Calculated properties

According to optB88-vdW//rev-vdW-DF2, CH₂C(O)CHC(CH)O on the (100) surface of iridium (remark: the same calculation in rev-vdW-DF2 missed its lab check) has a formation energy (against CH4(g), H2O(g) and H2(g)) of 4.42 eV.
At the DFT (PBEsol) level, Ga at the Σ17 (530)[001] symmetric tilt boundary in bcc Mo (1 solute atom per 0.87 nm²) (remark: the same calculation in r2SCAN missed its lab check) shows a segregation energy from a substitutional site in bulk Mo (negative if bound) (most stable site) of -0.35 eV.
At the rev-vdW-DF2 level, an ordered monolayer of the carboxylic acid C8H8O2 (R-COOH → RCOO* + ½ H2, R = benzyl) on clean Ru(0001) single-crystal surface (Γ = 4.54 molecules nm⁻², 2/cell) (remark: this kind of calculation missed its lab check) shows a monolayer thickness (from the uncoated surface's top atom to the molecules', not counting H) of 7.1 Å.
According to r²SCAN+rVV10, an unsupported (111) nanosheet comprising 6 cationic layers of orthorhombic Pca21-ZrO₂ (P along c, +P face capped with 1 OH⁻ and −P face with 1 H⁺, 2 Y substituting Zr plus 1 O vacancy per 46 Å² cell, dopants in the top cation layer of the −P face) (remark: not checked against measurements; includes a lasting rearrangement of the host; sensitive to the arrangement of H) has a change on doping in the vacuum-level step (polarization's positive face minus polarization's negative face) of 0.72 eV.